{"formula": "Si-N bond-breaking reaction in wet etching of silicon nitride by aqueous F⁻ (cluster model Si(NH₂)F₂-NH₂)", "case": "microsolvated by 3 extra waters, 1 mol/L etchant, associative route", "xc": "r²SCAN-D4/SMD//B3LYP-D4", "remark": "this method missed its lab check; ωB97M-V's Si-N barriers are far below those from measured etch rates", "Gibbs energy barrier at 25 °C (largest rise from the reactants or any minimum reached first) [kJ/mol]": 47.6, "log10 of the Eyring rate per bond in s⁻¹ (25 °C, 1 mol/L of etchant)": 4.4}
{"formula": "aqueous reaction Si(NH₂)₂F-NHSiH₃ + HF₂⁻ (Si–N scission, SiN_x cluster model)", "case": "microsolvated by 6 extra waters, 1 mol/L etchant, associative route, not the most favorable path found", "xc": "ωB97M-V/SMD//B3LYP-D4", "remark": "this method missed its lab check; ωB97M-V's Si-N barriers are far below those from measured etch rates", "Gibbs energy barrier at 25 °C (largest rise from the reactants or any minimum reached first) [kJ/mol]": 58.2}
{"formula": "Ge wet-etch step modeled by Ge-Ge cleavage of the Ge(GeH₃)(OH)₂-GeH₃ cluster with NH₃ in water", "case": "microsolvated by 3 additional H2O, c(etchant) = 1 mol/L, direct path without an adduct", "xc": "ωB97M-V/C-PCM//B3LYP-D4", "remark": "this method missed its lab check; ωB97M-V's barriers for Ge and SiGe are far above those from measured etch rates", "Gibbs energy barrier at 25 °C (largest rise from the reactants or any minimum reached first) [kJ/mol]": 135.1, "log10 of the Eyring rate per bond in s⁻¹ (25 °C, 1 mol/L of etchant)": -10.9}
{"formula": "aqueous Sn(OH)₃-OSn(OH)₃ + HF₂⁻ reaction (Sn–O cleavage, SnO₂ cluster model)", "case": "3 additional explicit water molecules, 1 M etchant, pathway in which the metal first binds the incoming group", "xc": "ωB97M-V/SMD//B3LYP-D4", "remark": "this method missed its lab check; the metal has fewer neighbors than in many solids, so may react far more easily than its film; the metal may hold too few waters; ωB97M-V's barriers on metals are below measured ones; forms with a further bridge, which can be much lower, were left out", "Gibbs energy barrier at 25 °C (largest rise from the reactants or any minimum reached first) [kJ/mol]": 43.9, "log10 of the Eyring rate per bond in s⁻¹ (25 °C, 1 mol/L of etchant)": 5.1}